First-principles data

gas-phase electron-impact dissociative ionization IrCl3(NH2) + e⁻ → NH2⁺ + IrCl3 + 2e⁻; r2SCAN-D4//ωB97X-D3(BJ) (remark: not checked against measurements); 0 K thermochemical threshold energy 13.76 eV
Ag interstitial in a-Na2Si2O5, charge state -1, EF at midgap, averaged over the lowest-energy site of each cell; PBEsol on r2SCAN geometries (remark: not checked against measurements; a learned potential made the glass); solution energy referenced to bulk Ag 3.73 eV; dissolution energy with respect to a free Ag atom 0.64 eV